At the PBEsol level, tungsten on the Al sublattice at the Σ3 (112)[1-10] symmetric tilt grain boundary in NiAl with the CsCl structure (solute concentration per unit boundary area: 1.24 nm⁻²) (remark: not checked against measurements) shows a segregation energy from the same sort of site in bulk NiAl (negative if bound) (most stable site) of -0.13 eV.